At the HSE06 level, B7FMn3O13 (space group R3c) shows an optical dielectric constant of 2.77, a real part of the refractive index of 1.66, a linear birefringence of 0.040, a R (below Eg) of 0.062 and an αe of 20.3 Å³ per formula unit. At the HSE06 level, K2CaZr(C2O4)4·8H2O (space group I-4) shows an optical dielectric constant of 2.33, a real part of the refractive index of 1.53, a linear birefringence of 0.001, a R (below Eg) of 0.044 and an αe of 40.5 Å³ per formula unit. According to r2SCAN+U and HSE06, Ba2MoNdO6 (space group P-1) has an optical dielectric constant of 4.58, a lattice contribution to the static dielectric constant of 34.9, a real part of the refractive index of 2.14, a linear birefringence of 0.032, a R (below Eg) of 0.132 and an αe of 20.4 Å³ per formula unit. At the r²SCAN level, Ca3N7P3 (space group P2/c) shows an optical dielectric constant of 4.34, a lattice contribution to the static dielectric constant of 13.0, a real part of the refractive index of 2.08, a linear birefringence of 0.084, a R (below Eg) of 0.123 and an αe of 20.2 Å³ per formula unit. According to r2SCAN+U and HSE06, In2CrF8 (space group C2/m) has an optical dielectric constant of 2.32, a lattice contribution to the static dielectric constant of 3.87, a real part of the refractive index of 1.52, a linear birefringence of 0.043, a R (below Eg) of 0.043 and an αe of 10.7 Å³ per formula unit. According to HSE06, CsAuF6 (cesium hexafluoroaurate(V)) (space group R-3) has an optical dielectric constant of 2.39, a real part of the refractive index of 1.55, a linear birefringence of 0.020, a R (below Eg) of 0.046 and an αe of 10.8 Å³ per formula unit. According to HSE06, CrMgN4Sr2 (space group Pmmn) has an optical dielectric constant of 5.26, a real part of the refractive index of 2.29, a linear birefringence of 0.141, a R (below Eg) of 0.154 and an αe of 16.8 Å³ per formula unit. According to r²SCAN, TlIO3 (thallous iodate) (space group R3m) has an optical dielectric constant of 4.28, a lattice contribution to the static dielectric constant of 20.0, a real part of the refractive index of 2.07, a linear birefringence of 0.159, a R (below Eg) of 0.121 and an αe of 11.6 Å³ per formula unit. In experiments on TlIO3 (phase not stated), the refractive index is 1.81 (at 1064 nm, along c, 298 K).